DFT results

Q: What does HSE06 give for a pair made of an O monovacancy and a Si monovacancy in low quartz (silica) (most stable geometry for each charge state) (remark: depends on the cell's size; the supercell may bias an open shell's anisotropy; a charge isn't stable at this strain; not checked against measurements)?
A: The Fermi level above EV at which the stable charge state changes between -1 and -2, with -2% biaxial strain in the (001) plane is 3.635 eV.